Relaxed structures from a DFT study of NO adsorbed on bare GaAs(110)

They can include metastable forms and reference structures, such as a clean host or a free molecule. Learned potentials proposed many of the starting structures, and made any amorphous part.

A slab (As30Ga30NO, net moment 1 μB), relaxed in r2SCAN+rVV10 with the first 24 atoms held:
62
Lattice="11.9803 0 0 0 11.2952 0 0 0 25" pbc="T T F"
As 1.997 1.584 5
As 5.99 1.583 5.001
As 9.984 1.584 5
As 1.997 7.231 5
As 5.99 7.231 5
As 9.984 7.231 5
Ga 0 0.397 5.671
Ga 3.993 0.396 5.671
Ga 7.987 0.396 5.671
Ga 0 6.044 5.671
Ga 3.993 6.044 5.671
Ga 7.987 6.044 5.671
Ga 1.996 2.787 7.159
Ga 5.99 2.787 7.159
Ga 9.984 2.787 7.159
As 0 4.211 7.239
As 3.993 4.21 7.239
As 7.987 4.21 7.239
Ga 1.997 8.434 7.158
Ga 5.99 8.434 7.159
Ga 9.984 8.434 7.158
As 0 9.858 7.238
As 3.994 9.858 7.238
As 7.987 9.858 7.238
As 1.998 1.396 9.167
As 6.002 1.436 9.245
As 9.984 1.432 9.233
Ga 7.986 5.634 9.247
Ga 11.962 5.678 9.213
As 2.007 7.075 9.238
As 5.988 7.075 9.244
As 9.969 7.098 9.234
Ga 4.022 11.293 9.228
Ga 7.993 11.287 9.242
Ga 11.963 11.281 9.239
Ga 3.998 5.619 9.262
Ga 1.927 2.899 11.072
As 7.988 4.191 11.246
As 11.918 4.256 11.208
As 0.018 9.901 11.245
As 3.987 9.876 11.216
As 8.003 9.868 11.247
Ga 9.983 2.743 11.332
As 3.994 4.164 11.285
Ga 1.983 8.449 11.299
Ga 5.99 8.45 11.308
Ga 10.01 8.459 11.307
Ga 6.009 2.737 11.357
O 1.553 1.611 12.452
Ga 8.09 0.387 12.849
Ga 7.985 6.048 12.789
Ga 3.976 6.05 12.804
Ga 11.978 6.076 12.796
Ga 4.173 0.271 12.928
Ga 0.115 0.268 13.055
N 2.615 1.368 13.383
As 6.099 1.573 13.543
As 10.077 1.588 13.503
As 5.983 7.231 13.458
As 9.976 7.246 13.464
As 1.993 7.257 13.467
As 2.052 0.094 14.638

A slab (As30Ga30NO, net moment 1 μB), relaxed in r2SCAN+rVV10 with the first 24 atoms held:
62
Lattice="11.9803 0 0 0 11.2952 0 0 0 25" pbc="T T F"
As 1.997 1.584 5
As 5.99 1.583 5.001
As 9.984 1.584 5
As 1.997 7.231 5
As 5.99 7.231 5
As 9.984 7.231 5
Ga 0 0.397 5.671
Ga 3.993 0.396 5.671
Ga 7.987 0.396 5.671
Ga 0 6.044 5.671
Ga 3.993 6.044 5.671
Ga 7.987 6.044 5.671
Ga 1.996 2.787 7.159
Ga 5.99 2.787 7.159
Ga 9.984 2.787 7.159
As 0 4.211 7.239
As 3.993 4.21 7.239
As 7.987 4.21 7.239
Ga 1.997 8.434 7.158
Ga 5.99 8.434 7.159
Ga 9.984 8.434 7.158
As 0 9.858 7.238
As 3.994 9.858 7.238
As 7.987 9.858 7.238
Ga 0.001 0 9.235
Ga 3.995 0.005 9.227
Ga 7.988 -0.001 9.233
As 1.996 1.437 9.232
As 5.993 1.434 9.235
As 9.985 1.435 9.235
Ga 3.999 5.641 9.233
Ga 7.984 5.637 9.239
Ga 11.973 5.647 9.23
As 1.996 7.068 9.22
As 5.992 7.077 9.232
As 9.978 7.08 9.233
As 0.002 4.216 11.224
As 3.998 4.198 11.224
As 7.979 4.2 11.236
As 0.003 9.863 11.233
As 3.996 9.869 11.205
As 7.986 9.863 11.23
Ga 1.994 2.782 11.313
Ga 5.987 2.756 11.333
Ga 9.983 2.785 11.313
Ga 5.987 8.444 11.295
Ga 9.985 8.445 11.297
Ga 2.007 8.45 11.26
Ga 0.006 0.398 12.812
Ga 7.976 0.396 12.812
Ga 4.052 6.035 12.78
Ga 7.995 6.044 12.789
Ga 11.942 6.051 12.789
Ga 3.963 0.306 12.899
As 2.018 7.2 13.395
As 1.988 1.604 13.458
As 5.971 1.555 13.488
As 9.98 1.58 13.469
As 6.011 7.249 13.466
As 9.975 7.254 13.471
O 3.529 9.921 14.616
N 2.45 9.491 14.777

A slab (As30Ga30NO, net moment 1 μB), relaxed in r2SCAN+rVV10 with the first 24 atoms held:
62
Lattice="11.9803 0 0 0 11.2952 0 0 0 25" pbc="T T F"
As 1.997 1.584 5
As 5.99 1.583 5.001
As 9.984 1.584 5
As 1.997 7.231 5
As 5.99 7.231 5
As 9.984 7.231 5
Ga 0 0.397 5.671
Ga 3.993 0.396 5.671
Ga 7.987 0.396 5.671
Ga 0 6.044 5.671
Ga 3.993 6.044 5.671
Ga 7.987 6.044 5.671
Ga 1.996 2.787 7.159
Ga 5.99 2.787 7.159
Ga 9.984 2.787 7.159
As 0 4.211 7.239
As 3.993 4.21 7.239
As 7.987 4.21 7.239
Ga 1.997 8.434 7.158
Ga 5.99 8.434 7.159
Ga 9.984 8.434 7.158
As 0 9.858 7.238
As 3.994 9.858 7.238
As 7.987 9.858 7.238
Ga 3.991 0.003 9.223
As 1.995 1.434 9.233
As 5.992 1.427 9.224
As 9.986 1.433 9.233
Ga -0.001 5.646 9.234
Ga 3.993 5.64 9.237
Ga 7.985 5.643 9.235
As 1.997 7.078 9.23
As 5.99 7.078 9.233
As 9.983 7.08 9.234
Ga 0.001 11.293 9.233
Ga 7.991 11.291 9.234
As 0.005 4.214 11.23
As 3.991 4.198 11.23
As 7.981 4.203 11.231
As 0.005 9.862 11.23
As 4 9.873 11.198
As 7.987 9.86 11.233
Ga 1.993 2.773 11.317
Ga 5.984 2.768 11.295
Ga 9.987 2.793 11.304
Ga 2.01 8.444 11.294
Ga 5.985 8.44 11.302
Ga 9.987 8.44 11.303
Ga -0.001 0.4 12.802
Ga 7.995 0.404 12.798
Ga 3.996 6.041 12.787
Ga 7.992 6.045 12.79
Ga 0.004 6.055 12.79
Ga 3.956 0.294 12.903
As 1.985 1.592 13.478
As 5.994 1.581 13.46
As 9.986 1.594 13.464
As 2.008 7.242 13.456
As 5.99 7.231 13.459
As 9.985 7.238 13.463
N 4.518 10.371 14.609
O 4.209 10.503 15.713
